r²SCAN predicts that an O atom (bonded to 1 In and 2 Ga; 2.75 Å from the defect) at an O vacancy holding one H (charge +1; as H on metal; the missing O was bonded to 3 Ga; nearest metals Ga at 1.7 Å, Ga at 1.9 Å, Ga at 2.2 Å, In at 3.2 Å and Ga at 3.7 Å) in a-InGaO (In:Ga = 1:2) (remark: such values missed their lab check; a learned potential made the glass; includes a lasting rearrangement of the glass) has a ¹⁷O quadrupole coupling C_Q (eQV_zz/h) of 5.12 MHz and an asymmetry parameter of the nuclear quadrupole interaction of 0.46.
r²SCAN predicts that an O atom (bonded to 2 In and 2 Zn; 3.90 Å from the defect) at interstitial H (charge +1; as a hydroxyl; nearest metals Zn at 2.5 Å, In at 2.6 Å, In at 2.6 Å, In at 3.0 Å and Zn at 3.2 Å) in a-InZnO (In:Zn = 5:1) (remark: such values missed their lab check; a learned potential made the glass) has a ¹⁷O quadrupole coupling C_Q (eQV_zz/h) of 2.26 MHz and an asymmetry parameter of the nuclear quadrupole interaction of 0.63.
r²SCAN predicts that an O atom (bonded to 2 In and 1 Zn; 3.03 Å from the defect) at an O vacancy (charge +2; the missing O was bonded to 2 In, 1 Ga and 1 Zn; nearest metals In at 2.3 Å, In at 2.5 Å, Ga at 2.5 Å, Zn at 2.5 Å and In at 3.3 Å) in In-Ga-Zn oxide (amorphous, 1:2:1 metal atomic ratio) (remark: such values missed their lab check; a learned potential made the glass) has a ¹⁷O quadrupole coupling C_Q (eQV_zz/h) of 5.16 MHz and an asymmetry parameter of the nuclear quadrupole interaction of 0.45.
LAK on r²SCAN geometries predicts that an O atom (bonded to 2 In and 1 Ga; 2.65 Å from the defect) at interstitial H (charge -1; as H on metal; nearest metals In at 1.9 Å, In at 1.9 Å, Ga at 2.3 Å, In at 3.2 Å and Ga at 3.3 Å) in a-InGaO (In:Ga = 2:1) (remark: such values missed their lab check; a learned potential made the glass; usually not the lowest form at this charge) has a ¹⁷O quadrupole coupling C_Q (eQV_zz/h) of 3.68 MHz.
r²SCAN gives an O atom (bonded to 2 In and 1 Ga; 2.54 Å from the defect) at an O vacancy (charge +2; the missing O was bonded to 3 In; nearest metals In at 2.7 Å, In at 2.7 Å, Ga at 2.8 Å, In at 2.9 Å and In at 3.2 Å) in amorphous In-Ga oxide (In:Ga = 1:1) (remark: such values missed their lab check; a learned potential made the glass) a ¹⁷O quadrupole coupling C_Q (eQV_zz/h) of 5.17 MHz and an asymmetry parameter of the nuclear quadrupole interaction of 0.17.
HSE06 on r²SCAN geometries predicts that an O atom (bonded to 3 In; 2.69 Å from the defect) at an O vacancy with one H 2.5 Å away (charge -1; as H on metal; the missing O was bonded to 3 In; the metals nearest to the vacant site are In at 1.7 Å, In at 2.0 Å, In at 2.5 Å, In at 3.3 Å and In at 4.0 Å) in am-In₂O₃ (remark: such values missed their lab check; a learned potential made the glass; it may ionize in a larger cell; metals trap two of the electrons, and in HSE06 such forms are almost never as stable as charge +1) has a ¹⁷O quadrupole coupling C_Q (eQV_zz/h) of 4.02 MHz.
LAK on r²SCAN geometries predicts that an O atom (bonded to 2 In and 2 Ga at 1.82 to 2.22 Å) in In-Ga-Zn oxide (amorphous, 1:4:1 metal atomic ratio) (defect-free, quenched sample 3) (remark: such values missed their lab check; a learned potential made the glass) has a ¹⁷O quadrupole coupling C_Q (eQV_zz/h) of -2.02 MHz.
LAK on r²SCAN geometries predicts that an O atom (bonded to 3 In and 1 Ga; to 2 In and 1 Ga without the defect; 2.60 Å from the defect) at an O vacancy holding one H (charge -1; as H on metal; the missing O was bonded to 2 In and 1 Ga; nearest metals Ga at 1.7 Å, In at 1.8 Å, In at 2.2 Å, Ga at 3.1 Å and Ga at 3.4 Å) in In-Ga-Zn oxide (amorphous, 3:2:1 metal atomic ratio) (remark: such values missed their lab check; a learned potential made the glass; it may ionize in a larger cell; metals trap two of the electrons, and in HSE06 such forms are almost never as stable as charge +1) has a ¹⁷O quadrupole coupling C_Q (eQV_zz/h) of 3.28 MHz.